- monoclinic Zn2Sn2SbP3 (space group C2, No. 5): a fit to the RPA's screening (on r2SCAN's bands) inverse range of the screening 1.20 Å⁻¹
- monoclinic perovskite BiScO3(111) surface: band alignment in G0W0 (on r2SCAN's bands) ionisation energy by G0W0 6.42 eV, electron affinity by G0W0 at the most stable face 2.24 eV